formula & space group & case & theory & remark & result \\
\hline
Si$_3$N$_4$ with an overlayer of SiO$_2$ & - & Si atom (bonded to 3 O at 1.65 Å; 1.3 Å from the defect's centre; 0.8 Å into the amorphous SiO2 from the interface) at an O vacancy (charge 0; 0.4 Å into the amorphous Si3N4 from the interface) in a stack & HSE06 hybrid DFT & one small model of the interface & Si IAO charge (ground state) 1.41 e \\
cubic ScPd & Pm-3m & - & RPBE + Boltzmann transport & the same calculation in r2SCAN missed its lab check; the phonons aren't converged & electron mean free path at 295 K, ρλ/ρ$_{ph}$ 7.78 nm; current-weighted electron MFP at 295 K 8.10 nm \\
formation of solid niobium from NbF$_5$(g) and 5/3 SiH$_3$CH$_3$(g) with release of 5/3 SiF$_3$CH$_3$(g) and 5/2 H$_2$(g) & - & - & RPBE//rev-vdW-DF2 & this method missed its lab check, putting depositions too far uphill & reaction energy without zero-point or thermal corrections -1.52 eV; reaction Gibbs energy at 200 °C with all gaseous species at partial pressures of 1 bar -2.21 eV; reaction Gibbs energy at 300 °C with all gaseous species at partial pressures of 1 bar -2.34 eV; reaction Gibbs energy at 400 °C with all gaseous species at partial pressures of 1 bar -2.48 eV \\
amorphous In-Ga-Zn-O (In:Ga:Zn = 10:1:1) & - & In atom (with a share of the trapped electrons; neighbours O at 2.06, 2.15, 2.30 and 2.40 Å; H at 1.75 Å; nearest metal Ga at 3.24 Å; 1.75 Å from the defect) at an O vacancy holding one H (charge -1; as H on metal; the missing O was bonded to 3 In; nearest metals Ga at 1.6 Å, In at 2.1 Å, In at 2.1 Å, In at 2.2 Å and In at 3.9 Å) & r2SCAN meta-GGA & a learned potential made the glass; it may ionize in a larger cell; metals trap two of the electrons, and in HSE06 such forms are almost never as stable as charge +1 & sphere-projected s population difference for the same atom (defective minus defect-free) 0.11 \\
reaction of the SiO$_2$ model cluster Si(OH)$_3$-OSi(OH)$_3$ with HF$_2$⁻ and NH$_4$⁺ in water that breaks the Si–O bond & - & 3 additional explicit water molecules, 1 M preassociated etchant, associative pathway & PBE0-D3(BJ)/SMD//B3LYP-D4 & this method missed its lab check & Gibbs energy change ΔG for forming the prereaction complex from the separated reactants at 25 °C -9.4 kJ mol⁻¹; ΔG‡(TS1) vs. separated reactants (Si–F formation, 25 °C) 36.0 kJ mol⁻¹; G(first intermediate, adduct) − G(separated reactants) at 25 °C 22.0 kJ mol⁻¹; relative free energy at 25 °C of the adduct formed as the second intermediate, with the sum of the isolated reactants set to zero 32.4 kJ mol⁻¹; TS3 free energy vs. free reactants (Si-O bond rupture, 25 °C) 38.2 kJ mol⁻¹; relative Gibbs energy of the post-reaction complex (25 °C, separated reactants as zero) -4.5 kJ mol⁻¹ \\
the gas-phase dissociative ionization e⁻ + AlBr3(NCMe) → AlBr3⁺ + MeCN + 2 e⁻ & - & NCMe: acetonitrile & B2GP-PLYP-D3(BJ)//ωB97X-D3(BJ) & not checked against measurements & thermochemical onset at 0 K 11.63 eV \\
Si(111) with one H on each top Si atom & - & etch step (*Si)SiH3 + HCl(g) → *SiH + SiH3Cl(g) (HCl breaking the last Si-Si back bond), surface unit cell of 1.15 nm² & r2SCAN+rVV10 & not checked against measurements & ΔE$_{ads}$ before reaction (negative if bound) -0.13 eV; overall reaction energy, separated reactants to separated products -0.61 eV; reaction energy to the adsorbed products, referenced to the separated reactants, excluding desorption -0.77 eV; energy change on desorption of the gaseous product 0.16 eV \\
the reaction CHCHCHCCCO* → CHCHCHCC* + CO* on Ru(10-11) & - & - & r2SCAN+rVV10//rev-vdW-DF2 & the same calculation in rev-vdW-DF2 missed its lab check & activation barrier relative to the adsorbed reactant 0.39 eV \\
single Co adatom on a defect-free, free-standing h-BN monolayer & - & - & r2SCAN+rVV10 & this method missed its lab check & E$_{sheet}$ + E$_{free}$ atom − E$_{sheet}$+atom at the most stable site 0.76 eV; transition-state energy relative to the isolated atom, for passage through the sheet 4.73 eV; energy relative to bulk Co at its deepest site 4.14 eV; ΔE$_{TS}$ for passing through the sheet (ref. bulk Co) 9.63 eV \\
single gas-phase pair of neutral He and Ru atoms & - & lowest-lying state found, unrestricted orbitals & scalar-relativistic r2SCAN & spin-contaminated, so the true ground state's may differ & net number of unpaired electrons at 0.2 Å 0.00 \\
Al3Nb & I4/mmm & Ti on Al's site, the 2b Al site, D022 structure & r2SCAN meta-GGA & - & relaxation volume in a 256-site supercell 3.2 Å^3; separation between the defect atom and its nearest Nb neighbour 2.77 Å; Bader net charge of the titanium atom forming the defect 0.96 e \\
isolated Mo adatom on Cu(111) with 25% Zr in the top layer & - & - & r2SCAN+rVV10 & the added element's arrangement is assumed & shortest distance to an Cu atom at the most stable adsorption site 2.32 Å; height h at the preferred adsorption site, above the top atom of the clean surface 1.33 Å; q$_{Bader}$ at the most stable adsorption site -0.35 e; abs(μ$_{spin}$) on the adatom (Hirshfeld, lowest site) 0.08 μ_B \\